Calculated properties

We ran rev-vdW-DF2 on HCHO adsorbed on the Ir(111) surface with 3.1 preadsorbed acetylacetonate ligands per nm² (1.61 nm² cell, acac: acetylacetonate) (remark: the layer rearranges into a higher form than its reference, and a lower one may exist; the layer has a lower arrangement that the search missed; the search may have missed a lower arrangement of the layer) and found that its shortest C-Ir distance (adsorbate C, surface Ir) is 2.12 Å, its shortest O-Ir distance (adsorbate O, surface Ir) is 2.04 Å, its internal C-H bond length of the adsorbate is 1.10 Å and its internal C-O bond length of the adsorbate is 1.40 Å.